{"formula": "Al2Cu4Sr3", "sg": "No. 12", "case": "Ba at the Sr position (15-fold site), 1 in 9", "xc": "DFT (PBEsol)", "substitution energy [eV]": 0.21}
{"formula": "AuBa3", "sg": "No. 63", "xc": "DFT (PBEsol)", "density of states within about 0.2 eV of the Fermi level [states/eV per atom]": 1.220}
{"formula": "(110)-oriented Pd4Pt5Ru surface", "sg": "No. 123", "case": "7.7 Å film", "xc": "HSE12s", "remark": "doubtful: it includes the strain energy of another functional's geometry", "surface energy [J/m2]": 1.89}
{"formula": "(010)-oriented Pt6Mg5Ca surface", "sg": "No. 65", "case": "12.7 Å film", "xc": "r2SCAN meta-GGA", "computed band gap [eV]": 0.00}